{"formula": "oxygen vacancy near the a-SiO2/a-InGaZnO4 interface", "case": "0.3 Å into the amorphous SiO2 from interface 1, total charge 0, reaction: the O vacancy + H2 → 2 H on its cations", "xc": "hybrid DFT (HSE06)", "remark": "one path at one site in one model; may include a change elsewhere in the stack; not checked against measurements", "IS energy referenced to the separated reactants, neutral site and gas-phase H2 [eV]": 0.52, "relative energy of the transition state (zero: separated neutral site and H2 gas molecule) [eV]": 1.75, "FS energy referenced to the separated reactants, neutral site and gas-phase H2 [eV]": -0.53}